We ran LAK with a full core hole on r2SCAN geometries on an O atom (neighbours Ga at 1.94 Å (which has 4 O), Ga at 1.94 Å (4 O), Zn at 2.11 Å (4 O), In at 2.24 Å (5 O); 3.72 Å from the defect) at an O vacancy (charge +2; the missing O was bonded to 2 In, 1 Ga and 1 Zn; nearest metals Ga at 2.1 Å, In at 2.3 Å, Zn at 2.5 Å, In at 2.7 Å and Ga at 3.6 Å) in a-In–Ga–Zn–O with cation ratio In:Ga:Zn = 1:3:2 (broadening width 1 eV, energies corrected to reproduce the experimental peak in ZnO) (remark: such values missed their lab check; a learned potential made the glass; includes a lasting rearrangement of the glass) and found that its onset of the O K-edge absorption (where the cross-section reaches 0.25 Mb) is 532.74 eV, its centroid of the O K-edge absorption (over 528 to 548 eV) is 538.52 eV, its peak energy of the O K-edge absorption (1st of 3 peaks) is 535.1 eV, its peak energy of the O K-edge absorption (2nd of 3 peaks) is 538.1 eV and its peak energy of the O K-edge absorption (3rd of 3 peaks) is 545.7 eV. When a bilayer of MoSSe (S-Mo-Se from the bottom) on MoSSe (Se-Mo-S from the bottom) in AbA BaB stacking (site order: bottom to top, uppercase = anion) is calculated with HSE06 on r2SCAN+rVV10 geometries (remark: not checked against measurements), the computed band gap is 1.50 eV. When Ge_In at the (111) intrinsic stacking fault in InP (indium monophosphide) (space group #216) (q = +1) is calculated with r2SCAN (VASP), the Bader charge of Ge (on the site nearest the fault plane) is 0.7 e, the shortest Ge-P distance (on the site nearest the fault plane) is 2.385 Å, the displacement of Ge off its site (on the site nearest the fault plane) is 0.01 Å, the Bader charge of Ge (far from the fault) is 0.7 e, the shortest Ge-P distance (far from the fault) is 2.382 Å and the displacement of Ge off its site (far from the fault) is 0.00 Å. When antipolar Pbca HfO₂ co-doped with 12.5% Sc on the cation sublattice and 6.25% F on the anion sublattice (zero stress, one Hf₂₈Sc₄O₆₀F₄ special quasirandom structure (SQS)) is calculated with r2SCAN+rVV10, the effective coordination number of F is 2.9 and the mean bond length of F is 2.208 Å. We ran PBE0-D3(BJ)//ωB97X-D3(BJ) on the gas-phase dissociative ionization e⁻ + MgClI → MgI + Cl⁺ + 2 e⁻ (remark: not checked against measurements) and found that its thermochemical threshold energy at 0 K is 17.54 eV. When an I atom (bonded to Si, and to Ru of the surface; one of 2 alike) of intact adsorbed SiH2I2 on bare RuAl (110) substrate (surface coverage 1.00 nm⁻²) is calculated with RPBE ΔSCF on r2SCAN+rVV10 geometries (remark: its lab check passed, but had no case like this; at best metastable, as a reacted form is lower), the core-level I 3d5/2 binding energy (from the Fermi level, calibrated to one measured line) is 620.69 eV. We ran r2SCAN+rVV10//rev-vdW-DF2 on Al(CH3CH(CH2)CH3)2(N(CH3)2) adsorbed on Al-terminated Al3Ta(110) (remark: the same calculation in rev-vdW-DF2 missed its lab check on binding energies) and found that its harmonic free energy of adsorption at 10 Pa (200 °C) is -0.70 eV, its harmonic free energy of adsorption at 10 Pa (300 °C) is -0.38 eV and its harmonic free energy of adsorption at 10 Pa (400 °C) is -0.06 eV. When the gas-phase dissociative ionization e⁻ + Hf(OtBu)3 → Hf(OtBu)2 + OtBu⁺ (rearranged) + 2 e⁻ is calculated with PBE0-D3(BJ)//ωB97X-D3(BJ) (remark: not checked against measurements), the thermochemical threshold energy at 0 K is 10.87 eV.